crystal  system  functional  remark  result
H₃O⁺-mediated hydrolysis of the Ge–O bond of Ge(OH)₃-OH in water  3 further explicit waters, etchant at 1 mol/L, associative path  PBE0-D3(BJ)/SMD//B3LYP-D4  this method missed its lab check; probably too high, as the hydronium must stay beside the bond  G(reactant complex) − G(separated reactants) at 25 °C 22.6 kJ/mol; ΔG at 25 °C from the separated reactants to the first transition state (Ge–O bond formation with hydrogen transfer) 45.5 kJ/mol; ΔG(separated reactants → intermediate adduct) at 25 °C 45.4 kJ/mol; G_rel of transition state 2 (H transfer and Ge–O bond rupture, 25 °C, zero at the isolated reactants) 45.6 kJ/mol; relative free energy of the product complex (PC) at 25 °C, with the sum of the isolated reactants set to zero 20.9 kJ/mol
Si(OH)₃-GeH₃ + ClO⁻ reaction in aqueous solution (Si–Ge bond oxidation, SiGe cluster model)  3 further explicit waters, etchant at 1 mol/L, one-step oxidation  ωB97M-V/SMD//B3LYP-D4  this method missed its lab check  G(reactant complex) − G(separated reactants) at 25 °C 13.1 kJ/mol; Gibbs energy of the transition state relative to the separated reactants (Si-O forms, Ge-O forms, Si-Ge breaks and O-Cl breaks, 25 °C) 36.1 kJ/mol; relative free energy of the product complex (PC) at 25 °C, with the sum of the isolated reactants set to zero -441.9 kJ/mol
Si–Cl bond-breaking reaction in water between HF and the Si(SiH₃)₃–Cl cluster model of halogen-etched Si  1 further explicit water, etchant at 1 mol/L, associative path  LC-ωPBE-D3(BJ)/SMD//B3LYP-D4  this method missed its lab check  G(reactant complex) − G(separated reactants) at 25 °C 32.1 kJ/mol; ΔG(separated reactants → intermediate adduct) at 25 °C 51.8 kJ/mol; relative free energy of the product complex (PC) at 25 °C, with the sum of the isolated reactants set to zero 32.8 kJ/mol
aqueous cleavage of the Si-O bond of Si(OSiH3)3-OH (a cluster model of SiO2) by OH⁻ with N(CH3)4⁺  3 further explicit waters, etchant at 1 mol/L, its parts already together, associative path  r2SCAN-D4/SMD//B3LYP-D4  this method missed its lab check  G(reactant complex) − G(separated reactants) at 25 °C -26.0 kJ/mol; ΔG at 25 °C from the separated reactants to the first transition state (Si–O bond formation with hydrogen transfer) 39.8 kJ/mol; ΔG(separated reactants → intermediate adduct) at 25 °C -7.6 kJ/mol; G_rel of transition state 2 (H transfer and Si–O bond rupture, 25 °C, zero at the isolated reactants) 38.0 kJ/mol; relative free energy of the product complex (PC) at 25 °C, with the sum of the isolated reactants set to zero -26.5 kJ/mol
aqueous oxidation of the Ge-Si bond of Ge(OH)2-Si on an edge of a ten-atom cage cut from silicon and capped with H, as on a (100) face, with Si elsewhere (a cluster model of SiGe) by HO2⁻  3 further explicit waters, etchant at 1 mol/L, multistep oxidation  LC-ωPBE-D3(BJ)/SMD//B3LYP-D4  this method missed its lab check  G(reactant complex) − G(separated reactants) at 25 °C 1.2 kJ/mol; activation free energy from the separated reactants to the first transition state (Si–O bond formation) at 25 °C 30.9 kJ/mol; ΔG of the pre-cleavage intermediate measured from the separated reactants at 25 °C 8.6 kJ/mol; Gibbs energy of the second transition state relative to the separated reactants (Ge-O forms, Ge-Si breaks and O-O breaks, 25 °C) 57.1 kJ/mol; relative free energy of the product complex (PC) at 25 °C, with the sum of the isolated reactants set to zero -418.0 kJ/mol
acid hydrolysis of the Zr–O bond in the ZrO₂ cluster model Zr(OH)₃-OZr(OH)₃ by aqueous H₃O⁺  6 further explicit waters, etchant at 1 mol/L, hydrolysis  LC-ωPBE-D3(BJ)/SMD//B3LYP-D4  this method missed its lab check; includes the metal's uptake of water; the metal may hold too few waters; forms with a further bridge, which can be much lower, were left out  G(reactant complex) − G(separated reactants) at 25 °C -133.7 kJ/mol; Gibbs energy of the transition state relative to the separated reactants (Zr-O forms and Zr-O breaks, 25 °C) -68.1 kJ/mol; relative free energy of the product complex (PC) at 25 °C, with the sum of the isolated reactants set to zero -100.8 kJ/mol
aqueous Sn-O scission with HF as the etching species (Sn(OH)₃-OSn(OH)₃ cluster for SnO₂)  6 further explicit waters, etchant at 1 mol/L, a path on which the metal first binds the new group  r2SCAN-D4/SMD//B3LYP-D4  this method missed its lab check; includes the metal's uptake of water; the metal may hold too few waters; forms with a further bridge, which can be much lower, were left out  G(reactant complex) − G(separated reactants) at 25 °C -131.4 kJ/mol; Gibbs energy change at 25 °C on going from the separated reactants to transition state 1 (Sn-F formation accompanied by 2 H transfers) -85.9 kJ/mol; free-energy difference at 25 °C (first intermediate, with the bond intact and a non-water entering group attached to the metal, minus separated reactants) -156.4 kJ/mol; G(INT2) − G(separated reactants) at 25 °C (bond intact, new non-aqua ligand on the metal) -111.7 kJ/mol; relative free energy of the product complex (PC) at 25 °C, with the sum of the isolated reactants set to zero -133.0 kJ/mol
acid hydrolysis of the Hf–N bond by aqueous H₃O⁺ in the Hf(OH)₃-NHHf(OH)₃ cluster model of an oxidized hafnium nitride surface  3 further explicit waters, etchant at 1 mol/L, hydrolysis  r2SCAN-D4/SMD//B3LYP-D4  this method missed its lab check; includes the metal's uptake of water; the metal may hold too few waters; forms with a further bridge, which can be much lower, were left out  G(reactant complex) − G(separated reactants) at 25 °C -184.3 kJ/mol